InMoZr$_2$ (#123)
functional: linear response in r2SCAN
r2SCAN electron-phonon coupling strength: 0.53

Mn$_2$SrF$_6$ (#60)
functional: r2SCAN+U
remark: not an altermagnet, but too close in energy to one to be ranked
current spin polarization along the optimal direction: 0.00 %
maximum altermagnetic splitting ΔE$_{max}$: 0.00 eV
average altermagnetic (AM) splitting of opposite-spin bands: 0.000 eV

AuLaSb$_2$ (#129)
functional: HSE06 with spin-orbit coupling
HSE06 energy gap without minus with spin-orbit interaction: 0.00 eV
non-SOC HSE06 bandgap: 0.00 eV

Zr6Co7Al16 (Fm-3m)
functional: PBEsol
magnetization M: 0.00 μB/atom